{"compound": "gas-phase reaction PtMe2(cod) + HF → PtMeF(cod) + CH4", "system": "cod: 1,5-cyclooctadiene", "method": "ωB97M(2)//PBE0-D3(BJ)", "remark": "not checked against measurements; the barrier from the reactants' complex may be much higher", "activation enthalpy at 298 K (one step, from separated reactants) [kJ/mol]": 83.0}